Computed values

1. ZnAg₃ in P6₃/mmc, #194: DFT-r2SCAN C11 145 GPa, C12 93.6 GPa, C13 73.3 GPa, C33 170 GPa, C44 14.5 GPa
2. PtPd₂Ru in P4mm, #99: DFT-r2SCAN imaginary dielectric function ε2 (interband only) at 0.5 eV 211, imaginary dielectric function ε2 (interband only) at 0.75 eV 128, imaginary dielectric function ε2 (interband only) at 1 eV 89, imaginary dielectric function ε2 (interband only) at 1.25 eV 62, imaginary dielectric function ε2 (interband only) at 1.5 eV 41, imaginary dielectric function ε2 (interband only) at 2 eV 26
3. Ni₂CuK₃F₉ in C2/m, #12: r2SCAN+U formation energy from the elements -2.58 eV atom⁻¹
4. WNi4P16 in C2/c: DFT-r2SCAN (remark: metallic, and in good metals electrons carry most of the heat) ratio of bulk to shear moduli (K/G) 1.54, speed of longitudinal sound waves 7.22 km/s, vt 4.26 km/s, Debye sound velocity vD 4.72 km/s, θ_Debye 576 K, minimum phonon thermal conductivity 1.5 W/m·K